Simulation summary

Crystal  Symmetry  Method  Result
Cu₂CdSnSe₂S₂  C2, #5  r2SCAN meta-GGA  u_rms(S) along a at 298 K 0.102 Å; u_rms(S) along b at 298 K 0.106 Å; rms vibrational amplitude of sulfur in the c direction at 298 K 0.107 Å
AgCd₂GaO₄  I-42m, #121  r2SCAN meta-GGA  rms vibrational amplitude of silver in the c direction at 298 K 0.283 Å; Ag RMS displacement ⊥ c at 298 K 0.145 Å; rms vibrational amplitude of cadmium in the c direction at 298 K 0.145 Å; Cd RMS displacement ⊥ c at 298 K 0.115 Å; rms vibrational amplitude of gallium in the c direction at 298 K 0.111 Å; Ga RMS displacement ⊥ c at 298 K 0.101 Å
ZnGeAsP  I2₁2₁2₁, #24  r2SCAN meta-GGA  u_rms(Zn) along a at 298 K 0.098 Å; u_rms(Zn) along b at 298 K 0.097 Å; rms vibrational amplitude of zinc in the c direction at 298 K 0.099 Å; u_rms(Ge) along a at 298 K 0.083 Å; u_rms(Ge) along b at 298 K 0.082 Å; rms vibrational amplitude of germanium in the c direction at 298 K 0.080 Å
MnP2O8  C2/c  r2SCAN+U  u_rms(Mn) along a at 298 K 0.060 Å; u_rms(Mn) along b at 298 K 0.064 Å; rms vibrational amplitude of manganese in the c direction at 298 K 0.076 Å; u_rms(P) along a at 298 K 0.064 Å; u_rms(P) along b at 298 K 0.069 Å; rms vibrational amplitude of phosphorus in the c direction at 298 K 0.072 Å
HgCd2S3  Cmc21  r2SCAN+rVV10  u_rms(S) along a at 298 K 0.128 Å; u_rms(S) along b at 298 K 0.129 Å; rms vibrational amplitude of sulfur in the c direction at 298 K 0.131 Å
hexagonal LaPO₄  -  r2SCAN meta-GGA  rms vibrational amplitude of lanthanum in the c direction at 298 K 0.067 Å; La RMS displacement ⊥ c at 298 K 0.081 Å; rms vibrational amplitude of phosphorus in the c direction at 298 K 0.063 Å; P RMS displacement ⊥ c at 298 K 0.086 Å; rms vibrational amplitude of oxygen in the c direction at 298 K 0.088 Å; O RMS displacement ⊥ c at 298 K 0.111 Å
MgW₄O₁₂  P1, #1  r2SCAN+U  u_rms(Mg) along a at 298 K 0.088 Å; u_rms(Mg) along b at 298 K 0.083 Å; rms vibrational amplitude of magnesium in the c direction at 298 K 0.100 Å; u_rms(W) along a at 298 K 0.058 Å; u_rms(W) along b at 298 K 0.057 Å; rms vibrational amplitude of tungsten in the c direction at 298 K 0.053 Å
Y(SeO₃)₂  P2₁/c, #14  r2SCAN meta-GGA  u_rms(O) along a at 298 K 0.114 Å; u_rms(O) along b at 298 K 0.115 Å; rms vibrational amplitude of oxygen in the c direction at 298 K 0.121 Å
CaAl₂Sb₂O₇  R32, #155  r2SCAN meta-GGA  rms vibrational amplitude of oxygen in the c direction at 298 K 0.111 Å; O RMS displacement ⊥ c at 298 K 0.103 Å
TiP₂S₆  Fdd2, #43  r2SCAN meta-GGA  u_rms(S) along a at 298 K 0.163 Å; u_rms(S) along b at 298 K 0.152 Å; rms vibrational amplitude of sulfur in the c direction at 298 K 0.143 Å
Ag₂MnGeTe₄  I-42m, #121  r2SCAN+rVV10  rms vibrational amplitude of tellurium in the c direction at 298 K 0.135 Å; Te RMS displacement ⊥ c at 298 K 0.146 Å
BAsO₃  P2₁/c, #14  r2SCAN+rVV10  u_rms(O) along a at 298 K 0.113 Å; u_rms(O) along b at 298 K 0.117 Å; rms vibrational amplitude of oxygen in the c direction at 298 K 0.111 Å
Mn₂TiSe₄  Cm, #8  r2SCAN meta-GGA  u_rms(Mn) along a at 298 K 0.113 Å; u_rms(Mn) along b at 298 K 0.109 Å; rms vibrational amplitude of manganese in the c direction at 298 K 0.119 Å; u_rms(Ti) along a at 298 K 0.110 Å; u_rms(Ti) along b at 298 K 0.110 Å; rms vibrational amplitude of titanium in the c direction at 298 K 0.101 Å
CsH2AsO4  Fdd2  r2SCAN meta-GGA  u_rms(As) along a at 298 K 0.144 Å; u_rms(As) along b at 298 K 0.142 Å; rms vibrational amplitude of arsenic in the c direction at 298 K 0.135 Å; u_rms(O) along a at 298 K 0.170 Å; u_rms(O) along b at 298 K 0.167 Å; rms vibrational amplitude of oxygen in the c direction at 298 K 0.176 Å
Ti₆O₁₁(OH)₂  C2/m, #12  r2SCAN meta-GGA  u_rms(Ti) along a at 298 K 0.076 Å; u_rms(Ti) along b at 298 K 0.066 Å; rms vibrational amplitude of titanium in the c direction at 298 K 0.070 Å; u_rms(O) along a at 298 K 0.089 Å; u_rms(O) along b at 298 K 0.094 Å; rms vibrational amplitude of oxygen in the c direction at 298 K 0.085 Å
SrAl₂Sb₂O₇  R32, #155  r2SCAN meta-GGA  rms vibrational amplitude of strontium in the c direction at 298 K 0.094 Å; Sr RMS displacement ⊥ c at 298 K 0.101 Å; rms vibrational amplitude of aluminum in the c direction at 298 K 0.095 Å; Al RMS displacement ⊥ c at 298 K 0.083 Å; rms vibrational amplitude of antimony in the c direction at 298 K 0.090 Å; Sb RMS displacement ⊥ c at 298 K 0.090 Å